First-principles data

According to rev-vdW-DF2//r²SCAN+rVV10, the reaction ZrBr* + 3 F* → Zr vacancy + ZrF3Br(g) at a top Zr atom (originally bonded to 6 F) on ZrF$_4$ in amorphous form (in-plane supercell area: 1.39 nm2) (remark: not checked against measurements; one site of one small amorphous model) has an energy required for desorption of the etch product of 2.35 eV.
At the HSE06-D3(BJ)//r²SCAN+rVV10 level, the reaction ZrCl4* → Zr vacancy + ZrCl4(g) at a top Zr atom (originally bonded to 6 F; already out on the surface, 6.4 Å from its lattice site) on fluorinated monoclinic ZrO2(-111), with 18.0 F per nm² (in a rebuilt form of the surface, 1.33 nm² cell) (remark: not checked against measurements; a state may be metastable; the surface has many rebuilt forms, and lower ones may exist; the surface is metastable, as it has a lower form) shows an energy required for desorption of the etch product of 2.19 eV.
At the RPBE//r²SCAN+rVV10 level, the reaction Hf(C2H5)3* + F* → Hf vacancy + HfF(C2H5)3(g) at a top Hf atom (originally bonded to 6 F) on ($\bar{1}$11) surface of HfF$_4$ (in-plane supercell area: 1.78 nm2) (remark: not checked against measurements) shows an energy required for desorption of the etch product of 0.13 eV.
At the r²SCAN+rVV10 level, the reaction Zn(NMe3)2* + 2 F* → Zn vacancy + ZnF2(NMe3)2(g) at a top Zn atom (originally bonded to 5 F) on (110) surface of ZnF$_2$ (in-plane supercell area: 1.65 nm2) (remark: not checked against measurements; a state may be metastable) shows an energy required for desorption of the etch product of 3.22 eV.